a-SiO$_{2}$ slab with 4.1 surface OH per nm², reaction CHO2* + H2 → HCOOH + H* at a full inhibitor layer of HCOOH (bound by HCOOH + OH* → CHO2* + H2O; 4.1 per nm²), 1.45 nm² supercell, gas pressure 10 Pa | transition-state theory on HSE06-D3(BJ)//r²SCAN+rVV10 (remark: r2SCAN+rVV10 missed its lab check on layers' densities and losses; one patch of a glass that a learned potential made; the loss may only thin the layer; the slab has a lower form) | log10 of the net rate per site in s⁻¹ at 150 °C, ignoring competing reactions: -12.0 | log10 of the net rate per site in s⁻¹ at 250 °C, ignoring competing reactions: -9.3 | log10 of the net rate per site in s⁻¹ at 350 °C, ignoring competing reactions: -7.6 | log10 of the net rate per site in s⁻¹ at 450 °C, ignoring competing reactions: -6.3